DFT results

r²SCAN gives CsGaOF2 (Pbcm) a hole self-trapping energy of 1.10 eV and a hole polaron level above the VBM of 2.64 eV. HSE predicts that Al2Cr4O9 (P321) has a maximum local magnetic moment of 2.44 Bohr magnetons, a saturation magnetization of 0.00 T and an E(lowest non-FM order) − E(FM) of -71 meV per magnetic atom. r²SCANh gives Sr32Ge7RuN32 (C2) a net magnetic moment μ of 0.0 μB/atom. r²SCAN predicts that Cu3AsTe3Se (R3m) has a net magnetic moment μ of 0.0 μB/atom. r²SCAN predicts that Te2O5 (P21) has a ρ of 5.62 g/cm^3, a formation energy ΔE_cp relative to the most competing phases of -9 meV per atom and a cohesion energy of 3.68 eV/atom. Measurements on Te2O5 (P21) find a density of 5.69 g/cm³. r²SCAN predicts that Ni3IrPt2 (C2/m) has a ρ of 15.96 g/cm^3, a formation energy ΔE_cp relative to the most competing phases of 37 meV per atom, a cohesion energy of 5.47 eV/atom and a Fermi-level density of states of 0.68 per eV per atom. r²SCAN gives a (114) slab of MnIrGa2 (I4/mmm) a vacuum work function of 4.2 eV. r²SCAN+rVV10 gives KAgCuNbSe4 (Ama2) a volume per atom of 27 Å^3/atom. r²SCAN gives Ag4ZrSnS6 (P3) a theoretical smallest direct gap of 0.50 eV and a theoretical band gap with SOC of 0.32 eV. r²SCAN+rVV10 predicts that Ra5PS3 (P21/m) has a volume per atom of 40 Å^3/atom. r²SCAN predicts that NbMoNi3Si (R3m) has a bulk modulus of 241 GPa. r²SCAN predicts that Dy2Co2Sn (Immm) (remark: 4f moments left out) has a net magnetic moment μ of 0.3 μB/atom.